Calculated properties

According to r2SCAN+D4, Hf3MoTe3O2F16 (C2) has a net magnetization of 0.00 μB per atom.

At the r2SCAN+rVV10 level, BaSc4OsIrIn (Cmcm) (spin-restricted) shows a volumetric mass density of 6.89 g cm⁻³, a cohesive energy per atom of 5.27 eV atom⁻¹ and a D(EF) of 0.613 per eV per atom.

At the r2SCAN level, TaWTcC2N (Amm2) shows a G-modulus of 263 GPa and an elastic modulus of 643 GPa.

According to r2SCAN, Ca2TaN3 (100) (Cmc21) has a H2 adsorption energy ΔE_ads in the molecular state from r2SCAN of -0.11 eV.